{"formula": "bare Si(100), with buckled dimers (p(2×2))", "case": "band of the umbrella of CH3 bonded to N (4 modes per cell) at the reacting site after the step Hf(NEtMe)4 → Hf(NEtMe)3* + NEtMe*, 1.2 nm² cell", "xc": "r²SCAN+rVV10", "remark": "the product may have lower forms", "intensity-weighted harmonic frequency ΣI_iω_i/ΣI_i [1/cm]": 1413}
{"formula": "amorphous InGaO_x (In/Ga = 1/2)", "case": "O atom (bonded to 2 In and 1 Ga; 2.81 Å from the defect) at an O vacancy (charge 0; the missing O was bonded to 1 In and 2 Ga; nearest metals Ga at 1.6 Å, Ga at 1.8 Å, In at 2.2 Å, Ga at 3.2 Å and Ga at 3.5 Å)", "xc": "DFT-r2SCAN", "remark": "such values missed their lab check; a learned potential made the glass", "C_Q (e²qQ/h) of ¹⁷O [MHz]": 3.80, "asymmetry ηQ of the quadrupole coupling tensor": 0.26}
{"formula": "In-doped wurtzite GaN with In on 33.3% of cation sites", "case": "(0001) film at +3% biaxial strain, one quasi-random Ga32In16N48 cell, uniform polarization reversal through the layered hexagonal structure", "xc": "DFT-PBEsol", "remark": "the same calculation in r2SCAN+rVV10 missed its lab check; real films switch at far lower fields", "theoretical intrinsic coercivity from the steepest slope of the polarization-reversal path, forward [MV/cm]": 29.0, "intrinsic coercive field from max. dE/dP along the path, backward switching [MV/cm]": 29.2}
{"formula": "O interstitial in amorphous In-Ga-Zn-O (In:Ga:Zn = 3:1:1)", "case": "charge -1, with O bonded to In at 2.21 Å, In at 2.27 Å", "xc": "DFT-r2SCAN", "remark": "a learned potential made the glass", "Bader effective charge of that O [e]": -0.75}
{"formula": "ZrHfO₄", "sg": "Pc, No. 7", "case": "pair made of Sr replacing Hf and an interstitial H atom, polar orthorhombic phase, Hf and Zr in alternate (001) planes, charge -1, C1 symmetry, local vibrational mode: the highest of 2, mainly a stretch of O-H", "xc": "HSE06 at r²SCAN's lattice", "ω_harm [1/cm]": 3685}
{"formula": "loss of the CH₃C(O)CHC(CH₂)O ligand from Ru(CH₃C(O)CHC(CH₂)O)* to the Ru(0001) surface, leaving Ru*", "xc": "rev-vdW-DF2", "r(Ru···O) of the scissile bond in the transition structure [Å]": 2.33, "ν_imag of the transition state (magnitude, slab frozen) [1/cm]": 52, "net adsorbate charge at the transition state from Bader analysis [e]": -0.76, "E_ZPE(TS) − E_ZPE(IS) [eV]": -0.01}
{"formula": "reaction Al(CH₃)₃Cl* + Ir(CO)₃* → Ir(CH₃)(CO)₃* + Al(CH₃)₂Cl* on the Al/Ir-terminated IrAl(110) surface", "xc": "r²SCAN+rVV10//rev-vdW-DF2", "remark": "this method puts whole depositions too far uphill", "reaction energy relative to isolated adsorbed species, without coadsorbate interactions [eV]": -0.93}
{"formula": "antipolar orthorhombic (Pbca) Hf₀.₅Zr₀.₅O₂ doped with 6.25 cat.% La, charge-compensated by oxygen vacancies on 1.56% of the O sites", "case": "clamped to the polar phase's (001) plane at +1% biaxial strain, in its own lowest orientation, one quasi-random Hf15Zr15La2O63 cell", "xc": "DFT-r2SCAN", "remark": "not checked against measurements", "pseudocubic short-axis length [Å]": 5.023, "intermediate pseudo-cubic cell parameter [Å]": 5.128, "largest of the three pseudocubic cell lengths [Å]": 5.351}
{"formula": "In-doped wurtzite Al₀.₇₅Sc₀.₂₅N with In on 16.7% of cation sites", "case": "stress-free, one quasi-random Al28Sc12In8N48 cell, lowest unconstrained path found for polarization reversal in 48 formula units", "xc": "HSE06 on r²SCAN+rVV10 geometries", "remark": "not checked against measurements", "polarization switching barrier [meV per formula unit]": 72.3}
{"formula": "monoclinic Ga₂O₃", "case": "interstitial Cu atom, charge +1", "xc": "r²SCAN + T-matrix", "remark": "not checked against measurements; the defect's scattering is probably a little low; a weak resonance can come from the cell's size", "resonant frequency of phonon–defect scattering [THz]": 1.9}
{"formula": "amorphous GaZnO_x (Ga/Zn = 1/5)", "case": "O atom (neighbours Ga at 1.79 Å (which has 4 O), Zn at 1.92 Å (3 O), Zn at 1.93 Å (4 O); 2.71 Å from the defect) at an O vacancy (charge 0; the missing O was bonded to 1 Ga and 2 Zn; nearest metals Ga at 1.6 Å, Zn at 1.6 Å, Zn at 1.7 Å, Zn at 3.2 Å and Ga at 3.3 Å)", "xc": "r²SCAN ΔSCF", "remark": "not checked against measurements; a learned potential made the glass", "XPS chemical shift ΔEb of the O 1s level relative to its mean in the defect-free film [eV]": 0.17}
{"formula": "the aqueous equilibrium [IrCl(H2O)5]²⁺ + Cl⁻ ⇌ [IrCl2(H2O)4]⁺ + H2O", "xc": "PBE0-D3(BJ)/SMD//B3LYP-D4 with no outer waters", "remark": "the same calculation in ωB97M-V/SMD missed its lab check; the method's mean absolute error on like measurements is 8.8 log units; a structure keeps a stray imaginary mode", "log10 K_assoc at T = 25 °C": 13.0}
{"formula": "SiF₂ adsorbed on the (111) facet of NiSi₂ with Si as the terminating layer", "xc": "detailed balance with unit sticking on rev-vdW-DF2", "remark": "this method missed its lab check on binding energies", "log10 k_des(200 °C) in s⁻¹": 2.5, "log10 k_des(300 °C) in s⁻¹": 4.9, "log10 k_des(400 °C) in s⁻¹": 6.6}
{"formula": "β-Si₃N₄(0001) surface terminated with 6.0 OH nm⁻² and 6.0 NH nm⁻²", "case": "reaction O-H* + MoO2Br2 → O-MoOBr2(OH)*, 1.50 nm² cell", "xc": "r²SCAN+rVV10", "remark": "the slab has a lower form", "d(H–O) of the new bond in the product [Å]": 0.99, "d(Mo–O) of the new bond in the product [Å]": 1.87}
{"formula": "GaInZnO₄", "sg": "R3m, No. 160", "case": "vacancy on the O sublattice, ordered model, (1 Ga + 3 In)-coordinated O site, charge +2, no free-carrier scattering, 1e20 defects/cm³, averaged over directions", "xc": "HSE06 (partly with r²SCAN force constants) + T-matrix and Boltzmann transport", "remark": "the same calculation in r2SCAN missed its lab check on dopants that give free carriers; the defect's scattering is probably a little low; the real, disordered material conducts heat much less well; a lower structure may have been missed; this charge state may not be the stable one", "300 K lattice thermal conductivity with phonon MFPs boundary-limited to 20 nm [W/(m K)]": 5.11, "300 K lattice thermal conductivity with phonon MFPs boundary-limited to 100 nm [W/(m K)]": 8.74, "300 K lattice thermal conductivity with phonon MFPs boundary-limited to 1000 nm [W/(m K)]": 14.8}
{"formula": "zinc-blende InP", "sg": "F-43m", "case": "Sc on In's site, with the pure elements as reservoirs", "xc": "rev-vdW-DF2 with HSE06 band edges", "remark": "not checked against measurements", "energy of defect formation with the Fermi level at the gap centre [eV]": -1.37, "lowest-formation-energy charge state at midgap [e]": 0.00}
{"formula": "t-ZrO₂:Y (P42/nmc) with 12.5% Y on the cation sublattice and 3.12% charge-compensating V_O on the O sublattice", "case": "clamped to the polar phase's (111) plane at 0% biaxial strain, in its own lowest orientation, one quasi-random Zr28Y4O62 cell", "xc": "r²SCAN+rVV10", "remark": "this method missed its lab check; the tetragonal cell is distorted, and is tetragonal only on average", "average low-frequency dielectric constant at constant strain": 32.5, "clamped out-of-plane static dielectric constant, with the fourfold axis tilted about 55° from the normal": 29.5, "smallest principal value of εr^S (static)": 28.7, "middle principal static relative permittivity at fixed strain": 31.4, "largest eigenvalue of the static dielectric tensor at fixed strain": 37.4}
{"formula": "SiH₄ on hydroxylated wz-ZnO(0001) with 5.6 nm⁻² bridging OH", "case": "coverage 0.92 per nm², reacted: split into SiH3 (on O) and H (on Zn), 1 Si-H bond opened", "xc": "rev-vdW-DF2//r²SCAN+rVV10", "remark": "not checked against measurements; the slab has an unscreened polarization field; other products may be lower", "energy of reactive adsorption from the gas phase, negative for exothermic adsorption [eV]": -1.28}
{"formula": "gaseous IrCp(C2Me2)(CO)", "case": "C2Me2: 2-butyne", "xc": "PBE0-D3(BJ)", "magnitude of the dipole moment [D]": 2.87, "HOMO energy, E_HOMO [eV]": -5.84, "calculated ΔE_HOMO-LUMO [eV]": 5.55, "zero-point energy (ZPE) [kJ/mol]": 471.4, "S° at T = 298 K [J/(mol K)]": 474, "ω of the strongest IR band (harmonic) [1/cm]": 2069}
{"formula": "polar Pca2₁ ZrO₂ containing Gd on 12.5% of cation sites together with compensating O-site vacancies on 3.12% of O sites", "case": "(111) film at 0% biaxial strain, one quasi-random Zr28Gd4O62 cell", "xc": "DFT-r2SCAN", "remark": "not checked against measurements; a more distorted form of the stress-free polar phase is lower", "a-axis lattice parameter [Å]": 5.305, "b-axis length [Å]": 5.127, "c [Å]": 5.187}
{"formula": "isolated neutral Si–Mo atom pair", "case": "lowest electronic state found, head-on collision, by centre-of-mass energy", "xc": "scalar-relativistic MP2", "remark": "not checked against measurements", "distance of closest approach at 3000 eV [Å]": 0.3488}
{"formula": "atomic O adsorbed on bare rutile SnO2(110)", "case": "coverage 0.78 per nm²", "xc": "HSE06-D3//r²SCAN+rVV10", "remark": "not checked against measurements; depends on the slab's thickness", "energy of adsorption, negative when adsorption is favorable [eV]": -2.00, "adsorption energy per half O₂ molecule consumed, free O₂ as reference [eV]": 0.71}
{"formula": "the gas-phase dissociation ZrClI⁺ → ZrI + Cl⁺", "xc": "ωB97M-V//ωB97X-D3(BJ)", "remark": "not checked against measurements; a ground state's spin is unsure", "reaction energy for dissociation at 0 K [eV]": 11.20}
{"formula": "methylated amorphous SiO2 (a model of SiOCH), with 2.8 Si-CH3 and 1.4 OH per nm², carrying the product of C-H* + RuO4 → C-(RuO4·H)*", "case": "reaction RuO2(OH)(μ-O)* + H2 → RuHO2(μ-O)* + H2O, 1.45 nm² cell, gas at 10 Pa", "xc": "transition-state theory on r²SCAN+rVV10", "remark": "not checked against measurements; one patch of a glass that a learned potential made; the slab may have a lower form; with estimated vibrations", "log10 of the net rate per site in s⁻¹ at 150 °C, ignoring competing reactions": -13.0, "log10 of the net rate per site in s⁻¹ at 250 °C, ignoring competing reactions": -10.0, "log10 of the net rate per site in s⁻¹ at 350 °C, ignoring competing reactions": -8.0, "log10 of the net rate per site in s⁻¹ at 450 °C, ignoring competing reactions": -6.5}